Task: estimate the PET-OMat-S (machine-learned potential) result for ScAlBi2 (R3m).
Answer: volume 36.0 Å³ per atom

Task: estimate the DFT (r2SCAN) result for tetragonal Pb2BiNbO6 (P4/mmm) (remark: doubtful: it includes the strain energy of another functional's geometry).
Answer: enthalpy of formation -1.58 eV per atom

Task: estimate the DFT (PBEsol) result for InGa2N2As (P3m1) (-1% biaxial strain in the (11-20) plane).
Answer: strain perpendicular to the (11-20) plane 0.828 %

Q: What does DFT (PBE) give for Hf3V4Fe3Si6 (P-62m)?
A: The enthalpy of formation is -0.46 eV per atom.